| Formula | Space group | Case | Method | Remark | Result |
|---|---|---|---|---|---|
| a-In–Ga–Zn–O with cation ratio In:Ga:Zn = 5:1:6 | - | O atom (bonded to 2 In and 2 Zn; 3.42 Å from the defect) at an O vacancy with one H 3.3 Å away (charge -1; as H on metal; the missing O was bonded to 2 In and 2 Zn; the metals nearest to the vacant site are In at 1.6 Å, Zn at 1.8 Å, Zn at 2.0 Å, Zn at 2.3 Å and Zn at 3.6 Å) | HSE06 on r²SCAN geometries | such values missed their lab check; a learned potential made the glass; it may ionize in a larger cell; metals trap two of the electrons, and in HSE06 such forms are almost never as stable as charge +1 | electric quadrupole coupling constant C_Q of the O-17 nucleus 1.20 MHz |
| a-In–Ga–Zn–O with cation ratio In:Ga:Zn = 2:1:2 | - | O atom (neighbours Ga at 1.82 Å (which has 4 O), Ga at 1.87 Å (4 O), Zn at 2.01 Å (5 O)), defect-free, melt-quenched sample 5, broadened by 1 eV, energy scale aligned to the experimental peak of ZnO | r²SCAN with half a core hole | not checked against measurements; a learned potential made the glass | σ_peak (O K-edge absorption, 1st of 2 peaks) 1.41 Mb; O K-edge absorption cross section at the 2nd of 2 peaks 0.53 Mb |
| amorphous In-Ga oxide (In:Ga = 2:1) | - | O atom (bonded to 3 In and 1 Ga; 3.06 Å from the defect) at interstitial H (charge +1; as a hydroxyl; nearest metals Ga at 2.4 Å, In at 2.6 Å, Ga at 2.9 Å, In at 2.9 Å and In at 3.1 Å) | DFT (r2SCAN) | not checked against measurements; a learned potential made the glass; without the cell's charged background, about 0.2 eV higher per unit of positive charge; with the core hole its sign may differ | initial-state O 1s core-level binding energy shift relative to the O average in the defect-free film 0.64 eV; initial-state O 1s core-level binding energy shift relative to the same atom in the defect-free structure 0.01 eV |
| MoSi₂ (molybdenum disilicide) | I4/mmm | Clᵢ diffusion, along the migration path, Cl displaces a host Si atom and occupies its site | RPBE on rescaled r²SCAN geometries | not checked against measurements | migration barrier for 3D diffusion without ZPE correction 1.57 eV; ZPE-corrected 3D migration barrier (ZPE from r2SCAN) 1.53 eV |
| reaction Ru(CH3)Cp(CO)2* → Ru(CH2)Cp(CO)2* + H* on Ru(0001) precovered with 1.9 (Cp) per nm² | - | slab area 1.59 × 10⁻¹⁴ cm² per cell | r²SCAN+rVV10//rev-vdW-DF2 | the same calculation in rev-vdW-DF2 missed its lab check on clean surfaces' barriers | activation energy from the adsorbed reactant 0.55 eV; transition-state energy relative to the gas-phase reactant -2.82 eV |
| near-interfacial oxygen vacancy in the SiO₂/Si(111) system | - | a-SiO₂ side, 2.2 Å from interface 2, site with 2 Si nearest neighbors | hybrid DFT (HSE06) | one site in one model; a metastable level; the carrier is trapped on other atoms nearby; its rebonding leaves an atom further out short of a bond; this method missed its lab check | +2/+1 trap level above the silicon valence band edge 0.15 eV; depth of the (+2/+1) transition level below the Si conduction band edge 0.97 eV; ε(+2/+1) − E_VBM, a-SiO₂ 3.77 eV; trap level (+2/+1) below E_C of a-SiO₂ 3.70 eV |
| Mo (molybdenum) | Im-3m | random substitution of molybdenum by argon, N_defects/N_sites = 6.0/100 | r²SCAN on PBEsol geometries | - | density of states at the Fermi level 0.60 states/(eV atom) |
| Si substituting for Ti at the Σ5 (310)[001] symmetric tilt grain boundary in rock-salt TiN | - | one solute atom per 0.57 nm² | RPBE | not checked against measurements | solute segregation energy to the energetically preferred site from a substitutional site in bulk TiN (negative if bound) -0.30 eV |